Computed values

ωB97X-D3(BJ) run on gaseous C6HF5⁻, doublet, anion of: pentafluorobenzene finished: minimum Hirshfeld atomic charge q(F) = -0.17 e, maximum Hirshfeld atomic charge q_max(F) = -0.11 e, least positive Hirshfeld partial charge on a single carbon atom bearing no hydrogen = -0.11 e, maximum Hirshfeld charge q of an individual C atom lacking a bond to H = -0.01 e, Hirshfeld partial charge on the CH unit = -0.14 e, minimum stockholder (Hirshfeld) spin population at an individual F atom = 0.01